DFT results

crystal	symmetry	system	method	result
hexagonal molybdenum phosphide	P6_3/mmc	+2% biaxial strain in the (0001) plane	WC	electronic density of states near the Fermi level (within about 0.2 eV) 0.427 states/eV per atom; average electron speed at the Fermi level 5.792 10⁵ m/s
orthorhombic vanadium tungsten silicide (V2WSi6)	C222	-1% uniaxial strain along [001]	r2SCAN+SOC	electronic density of states near the Fermi level (within about 0.2 eV) 0.394 states/eV per atom; strain energy Es 1.596 meV atom⁻¹; applied uniaxial stress (σ > 0 for tension) -4.488 GPa
tetragonal TaRhAl5 intermetallic	P4/mmm	-	DFT (LDA)	electronic density of states near the Fermi level (within about 0.2 eV) 0.454 states/eV per atom
TaMoSi2C4	P3m1	at 4 GPa	DFT-r2SCAN	electronic density of states near the Fermi level (within about 0.2 eV) 0.385 states/eV per atom